cubic As8Ge6MgZn2 (P4_332, No. 212) by hybrid DFT (HSE06) → calculated E_g^dir 1.83 eV, calculated E_gap with SO coupling 1.72 eV
triclinic FeO4W (P-1, No. 2) by r2SCAN+U → calculated E_g^dir 2.09 eV, calculated E_gap with SO coupling 1.97 eV
tetragonal As4CaK4Li2Si (I-42m, No. 121) by DFT (r2SCAN) → calculated E_g^dir 1.25 eV
trigonal BeLiNbO3 (P3m1, No. 156) by hybrid DFT (HSE06) → calculated E_g^dir 2.92 eV, calculated E_gap with SO coupling 2.87 eV
tetragonal Ag2LiO4V (I-42m, No. 121) by hybrid DFT (HSE06) → calculated E_g^dir 3.18 eV
monoclinic Al3SSe2 (C2/m, No. 12) by hybrid DFT (HSE06) → calculated E_g^dir 2.67 eV, calculated E_gap with SO coupling 2.51 eV, density 2.79 g/cm³, decomposition energy (negative if stable) 9 meV atom⁻¹
triclinic Cs3H3S2Se (P-1, No. 2) by hybrid DFT (HSE06) → calculated E_g^dir 3.94 eV, calculated E_gap with SO coupling 3.86 eV, density 3.04 g/cm³, decomposition energy (negative if stable) -1 meV atom⁻¹
monoclinic BiLi2O6Sb (P2/c, No. 13) by hybrid DFT (HSE06) → calculated E_g^dir 2.89 eV
monoclinic La3O12Sc5 (Pm, No. 6) by hybrid DFT (HSE06) → calculated E_g^dir 5.81 eV, calculated E_gap with SO coupling 5.80 eV, density 5.40 g/cm³, decomposition energy (negative if stable) 59 meV atom⁻¹
As2O5 (C2/c) by hybrid DFT (HSE06) → calculated E_g^dir 4.01 eV, calculated E_gap with SO coupling 3.99 eV
orthorhombic AgAlTe3Zn (C222_1, No. 20) by hybrid DFT (HSE06) → calculated E_g^dir 2.01 eV
hexagonal AlO4P (P6, No. 168) by hybrid DFT (HSE06) → calculated E_g^dir 7.53 eV
tetragonal CaFNaO (P4/mmm, No. 123) by DFT (r2SCAN) → calculated E_g^dir 3.17 eV
tetragonal As7CsIn8Te2 (P-4m2, No. 115) by hybrid DFT (HSE06) → calculated E_g^dir 0.51 eV, calculated E_gap with SO coupling 0.43 eV
orthorhombic Li3NbSe4 (Pna2_1, No. 33) by HSEsol → calculated E_g^dir 2.74 eV, calculated E_gap with SO coupling 2.60 eV, density 3.70 g/cm³, decomposition energy (negative if stable) 93 meV atom⁻¹
(VO)2(PO4)2·H2O (P-1) by r2SCAN+U+rVV10 → calculated E_g^dir 2.33 eV
hexagonal Au3O6Sc2Y (P6_3/mcm, No. 193) by hybrid DFT (HSE06) → calculated E_g^dir 3.19 eV, calculated E_gap with SO coupling 2.93 eV, density 8.17 g/cm³, decomposition energy (negative if stable) 35 meV atom⁻¹
hexagonal CoK2O9Si3 (P6_3/m, No. 176) by r2SCAN+U → calculated E_g^dir 1.74 eV
trigonal As3HSi5 (P-3m1, No. 164) by hybrid DFT (HSE06) → calculated E_g^dir 1.52 eV, calculated E_gap with SO coupling 1.51 eV
RaTe (Pm-3m) by hybrid DFT (HSE06) → calculated E_g^dir 1.81 eV, calculated E_gap with SO coupling 1.66 eV
cubic F6HfSr (Fm-3m, No. 225) by HSEsol → calculated E_g^dir 9.42 eV, density 3.73 g/cm³, decomposition energy (negative if stable) 23 meV atom⁻¹
tetragonal Cu2MgO4 (I4_1/a, No. 88) by hybrid DFT (HSE06) → calculated E_g^dir 2.12 eV
LiCu2SbS4 (I-42m) by hybrid DFT (HSE06) → calculated E_g^dir 1.51 eV, calculated E_gap with SO coupling 1.49 eV, density 3.91 g/cm³, decomposition energy (negative if stable) -1 meV atom⁻¹
monoclinic AlInSe2 (C2/c, No. 15) by r2SCAN+rVV10 → calculated E_g^dir 0.75 eV
orthorhombic HfRuTe4 (Pnma, No. 62) by hybrid DFT (HSE06) → calculated E_g^dir 0.36 eV, calculated E_gap with SO coupling 0.00 eV
monoclinic Al3Ba2CsLa4O22Ta2Ti2 (P2_1/c, No. 14) by hybrid DFT (HSE06) → calculated E_g^dir 2.71 eV
orthorhombic KLa2RbS4 (Pnma, No. 62) by hybrid DFT (HSE06) → calculated E_g^dir 3.51 eV
orthorhombic RaSe4Tm2 (Pnma, No. 62) by hybrid DFT (HSE06) (remark: 4f levels left out) → calculated E_g^dir 2.25 eV, calculated E_gap with SO coupling 2.11 eV
SrLuCuS3 (Cmcm) by hybrid DFT (HSE06) → calculated E_g^dir 2.49 eV
rhombohedral Ca4Cl2Sb2Se3 (R-3m, No. 166) by hybrid DFT (HSE06) → calculated E_g^dir 2.21 eV, calculated E_gap with SO coupling 1.55 eV
tetragonal Al4GeSiTe2 (I-42m, No. 121) by HSE06+D3 → calculated E_g^dir 1.72 eV, calculated E_gap with SO coupling 0.77 eV, density 3.77 g/cm³, decomposition energy (negative if stable) 55 meV atom⁻¹
tetragonal As4Hg3In2Se12 (P-42c, No. 112) by hybrid DFT (HSE06) → calculated E_g^dir 2.33 eV, calculated E_gap with SO coupling 2.23 eV